Calculated properties

With CHGNet 0.3.0 (machine-learned potential), we obtain for the NbVO$_{5}$ (010) surface (P2$_{1}$/m) (film 3.7 angstroms in thickness) a specific surface energy of 0.34 J m⁻².

Calculations on the Ba$_{6}$IrPt (11$\bar{2}$0) surface (R$\bar{3}$) (film 11.4 angstroms in thickness) with DFT (r2SCAN) yield an average distance from each atom to its closest neighbor of 2.983 angstrom, a vertical distance between the film's topmost and bottommost nuclei of 10.37 angstrom and a shortest nearest-neighbor distance of 2.770 angstrom.

Calculations on a Pb atom occupying a Pt lattice site (Pb$_{\mathrm{Pt}}$) (site 2 of 2) in Pt$_{2}$Cu$_{4}$Al$_{9}$ (R3) (substituted fraction x = 1/4) with WC (remark: doubtful: it includes the strain energy of another functional's geometry) yield a substitution energy E$_{sub}$ of 5.41 eV.

Calculations on the Ca$_{3}$IrIn$_{3}$Ge$_{2}$ (10$\bar{1}$0) surface (P$\bar{6}$2m) (film 12.6 angstroms in thickness) with hybrid DFT (HSE06) yield a calculated band gap E$_{g}$ of 0.00 eV.

With DFT (r2SCAN), we obtain for a neutral Al vacancy (next to 6 Al, 2 Rh and 4 W) in W2RhAl5 (P4/mmm) (32-atom cell, from the pure elements) (remark: doubtful) an E$_{f}$ of 2.29 eV.

With MACE-MPA-0 (machine-learned potential), we obtain for a Hf atom occupying a Nb lattice site (Hf$_{\mathrm{Nb}}$) in Nb$_{2}$PdSi$_{2}$ (P4/mbm) (substituted fraction x = 1/12) a substitution energy E$_{sub}$ of -0.50 eV.

With DFT-PBEsol, we obtain for YCu$_{2}$Ga$_{2}$ (Fmmm) a cell volume per atom of 16.6 A^3/atom.

Calculations on Sr$_{2}$CuO$_{2}$ClI (I4mm) with MGGAC yield a near-Fermi-level density of states (DOS, window half-width ≈ 0.4 eV) of 0.130 states/eV per atom.

Calculations on Ni$_{4}$GeSi (Pmn2$_{1}$) with EV93 yield a calculated band gap E$_{g}$ of 0.00 eV.

With r2SCAN+SOC, we obtain for the Mg$_{6}$La$_{2}$Ge$_{3}$ (10$\bar{1}$0) surface (P$\bar{6}$2m) (film 14.2 angstroms in thickness) a near-Fermi-level density of states (DOS, window half-width ≈ 0.2 eV) of 0.363 states/eV per atom.

With hybrid DFT (HSE06), we obtain for B19 TiAu (Pmma) a magnetic moment of 0.65 μB/atom.

Calculations on the rubidium nickel tribromide (11$\bar{2}$0) surface (P6$_{3}$/mmc) (film 14.5 angstroms in thickness) with HSEsol (remark: not the ground state) yield a max. atomic spin moment m$_{s}$ of 1.630 μB.

With DFT (r2SCAN), we obtain for a neutral Se monovacancy (V$_{\mathrm{Se}}$) (next to 3 In) in a sheet of InSe$_{2}$ (24-atom supercell) (remark: doubtful) an electron work function of 6.19 eV.

Calculations on Sc substituting for Zr (13-fold site) in Zr6RuBi2 (P31m) (1 in 18) with PET-OMAD-S (machine-learned potential) yield a substitution energy E$_{sub}$ of -0.24 eV.

Calculations on a (001) film of TiPtAu (about 8 Å thick (on the ordered crystal's own axes)) with DFT-PBEsol yield a near-Fermi-level density of states (DOS, window half-width ≈ 0.2 eV) of 0.939 states/eV per atom.

Calculations on the (110) surface of Rh2Pt3 (I4/mmm) (5.8 Å film) with hybrid DFT (HSE06) yield a calculated band gap E$_{g}$ of 0.00 eV.

With r2SCAN+D3(BJ)-ATM, we obtain for the HfTi$_{2}$Sb (110) surface (Cmcm) (film 7.6 angstroms in thickness) an electron work function of 3.63 eV.

Calculations on Ge$_{2}$Se$_{3}$ (C2/m) with r2SCAN+rVV10 yield a near-Fermi-level density of states (DOS, window half-width ≈ 0.4 eV) of 0.422 states/eV per atom.

Calculations on a neutral Fe-on-Mg antisite in MgFe2 (P63/mmc) (36-atom cell) with DFT-PBEsol yield a near-Fermi-level density of states (DOS, window half-width ≈ 0.4 eV) of 1.009 states/eV per atom, a spin polarisation of the electronic states near the Fermi level of -8.48 %, a total spin moment per cell of 41.33 μB and a max. atomic spin moment m$_{s}$ of 2.782 μB.

Calculations on the La$_{2}$Ir$_{2}$Pt$_{2}$P$_{3}$ (100) surface (I$\bar{4}$m2) (film 8.2 angstroms in thickness) with optB88-vdW yield a near-Fermi-level density of states (DOS, window half-width ≈ 0.2 eV) of 0.522 states/eV per atom.

Calculations on the Ta$_{3}$W$_{4}$Cr (110) surface (P4/mmm) (film 4.5 angstroms in thickness) with PET-OMat-S (machine-learned potential) yield a specific surface energy of 2.71 J m⁻².

Calculations on Sc4AsSe4 (I4/m) with WC (remark: doubtful: it includes the strain energy of another functional's geometry) yield a ΔH$_{f}$ of -1.62 eV per atom.

With PBEsol+DMFT, we obtain for Fe$_{2}$Ga$_{2}$S$_{5}$ (P6$_{3}$/mmc) (remark: not the ground state) a maximum dynamically screened moment of a d shell in the paramagnetic state of 3.291 μB and a max. instantaneous d moment of 3.375 μB.

Calculations on Pt5GaAs (P4/mmm) with DFT-PBEsol yield a near-Fermi-level density of states (DOS, window half-width ≈ 0.4 eV) of 0.229 states/eV per atom.